{"compound": "monoclinic Ge2Sc2Se2Te3", "space_group": "Cm, monoclinic", "system": "(010) surface plane, d_slab = 8.5 Å", "method": "PET-MAD-S 1.6 (machine-learned potential)", "surface energy [J/m²]": 0.2}
{"compound": "HfZrO4", "space_group": "I41/a", "system": "(110) surface, 5.4 Å film", "method": "RPBE", "remark": "doubtful: it includes the strain energy of another functional's geometry", "surface energy [J/m²]": 1.4}